Simulation summary

Formula; Space group; Method; Remark; Magnetic moment [μ_B/atom]
C15 CaPd2; No. 227; r2SCAN; -; 0.0
Sr(N3)2; Fddd; r²SCANh; -; 0.0
Ba4Ir2O9; P-3m1; r2SCAN; the magnetic order is undecided; 0.3
Sn7SiO16; No. 5; r²SCANh; -; 0.0
Hg8Cd3WTe8S4; No. 8; r²SCAN+rVV10; the magnetic order is undecided; 0.0
Hf2TiN3; No. 164; r2SCAN; -; 0.0
Mg2HgS3; No. 36; r²SCAN+rVV10; -; 0.0
Ba5LaIr4O18; No. 1; r2SCAN; -; 0.0